{"formula": "ordered Na1.5Li0.5HfO3", "sg": "C2/m", "xc": "r²SCAN", "hole band mass in a direction inclined at 2° to [100] [mₑ]": 2.1, "b-axis hole mass mh,b [mₑ]": 2.3, "hole mass 2° off the ab-plane normal [mₑ]": 9.6}
{"formula": "Cs2RbGaO3", "sg": "C2/m", "xc": "r²SCAN", "hole mass 7° off the ab-plane normal [mₑ]": 12, "hole band mass in a direction inclined at 7° to [100] [mₑ]": 23, "b-axis hole mass mh,b [mₑ]": 27}
{"formula": "ν-EuBO3", "xc": "r²SCAN", "hole mass along an axis tilted 14° from [1−1−1] [mₑ]": 1.8, "hole mass along an axis tilted 14° from [01−1] [mₑ]": 4.7, "hole mass along an axis tilted 14° from [111] [mₑ]": 10}
{"formula": "CuNi3O4", "sg": "Cmmm", "xc": "r²SCAN+U", "b-axis hole mass mh,b [mₑ]": 0.54, "hole eff. mass (c direction) [mₑ]": 2.1, "hole effective mass along a [mₑ]": 2.3}
{"formula": "C10H16N2S4", "sg": "P-1", "xc": "r²SCAN+rVV10", "hole band mass in a direction inclined at 13° to [001] [mₑ]": 17, "hole band mass in a direction inclined at 14° to [100] [mₑ]": 29}
{"formula": "Ra2PoSe2", "sg": "I4/mmm", "xc": "r²SCAN+rVV10", "in-plane (ab) hole effective mass [mₑ]": 0.46, "hole eff. mass (c direction) [mₑ]": 3.2}
{"formula": "alpha-BiB3O6", "sg": "C2", "xc": "r²SCAN", "hole band mass in a direction inclined at 3° to [100] [mₑ]": 1.4, "b-axis hole mass mh,b [mₑ]": 2.0, "hole mass 3° off the ab-plane normal [mₑ]": 23}
{"formula": "Y4Sc2C3S3", "sg": "C2/c", "xc": "r²SCAN", "mh* (⊥ ab plane) [mₑ]": 0.46, "hole effective mass along a [mₑ]": 0.55, "b-axis hole mass mh,b [mₑ]": 0.55}
{"formula": "Rb3Cd2Br7", "sg": "I4/mmm", "xc": "r²SCAN+rVV10", "in-plane (ab) hole effective mass [mₑ]": 2.3, "hole eff. mass (c direction) [mₑ]": 12}
{"formula": "HgP2", "sg": "P43212", "xc": "r²SCAN", "in-plane (ab) hole effective mass [mₑ]": 0.86, "hole eff. mass (c direction) [mₑ]": 0.38}
{"formula": "SrLa2SnN4", "sg": "Cmcm", "xc": "r²SCAN", "hole effective mass along a [mₑ]": 1.3, "b-axis hole mass mh,b [mₑ]": 3.3, "hole eff. mass (c direction) [mₑ]": 5.0}
{"formula": "Na5Zr2F13", "sg": "C2/m", "xc": "r²SCAN", "b-axis hole mass mh,b [mₑ]": 2.3, "hole band mass in a direction inclined at 9° to [001] [mₑ]": 47}
{"formula": "NaAgSnCl4", "sg": "Imma", "xc": "r²SCAN+rVV10", "hole eff. mass (c direction) [mₑ]": 1.3, "b-axis hole mass mh,b [mₑ]": 4.0, "hole effective mass along a [mₑ]": 4.5}
{"formula": "C17H15NO4", "sg": "P1", "xc": "r²SCAN+rVV10", "hole effective mass mh* at 19° from [010] [mₑ]": 11, "valence-band hole effective mass at an angle of 24° to the reciprocal axis a* [mₑ]": 19, "hole mass along an axis tilted 15° from [1−11] [mₑ]": 25}
{"formula": "Cs3Pr2NdSe6", "sg": "C2/m", "xc": "r²SCAN+rVV10", "hole effective mass along a [mₑ]": 0.57, "b-axis hole mass mh,b [mₑ]": 0.58, "mh* (⊥ ab plane) [mₑ]": 3.3}
{"formula": "Cs2PdH2", "sg": "Pnnm", "xc": "r²SCAN+rVV10", "b-axis hole mass mh,b [mₑ]": 2.1, "hole effective mass along a [mₑ]": 6.5, "hole eff. mass (c direction) [mₑ]": 6.7}